Calculated properties

* YCoGa (space group P-62m), (10-10) face, d_slab = 6.0 Å: r2SCAN work function φ 3.2 eV
* SrPt2As2 (space group P21/c), (010) surface, 8.9 Å film: r2SCAN (remark: doubtful: the cells may differ in a second way, such as a distortion that only some of them made, so their differences needn't come from the stated change) work function φ 3.9 eV
* D019 WIr3, (10-10) face, d_slab = 19.0 Å: r2SCAN+D3(BJ)-ATM work function φ 5.1 eV
* Cu4As (space group I4/m), (110) face, d_slab = 12.3 Å: LDA work function φ 4.5 eV